DFT results

harmonic transition-state theory on optB88-vdW//rev-vdW-DF2 predicts that the reaction MoCp2Cl2* + Al(CH3)2* → MoCp2Cl* + Al(CH3)2Cl* on Mo(110) (remark: the same calculation in rev-vdW-DF2 missed its lab check on barriers; an adsorbate's ring lies on the surface, and has nearly left its metal; only an estimate, as no saddle converged) has a log10(k_rev/s⁻¹) at 300 °C, per site at unit coverages of -20.2.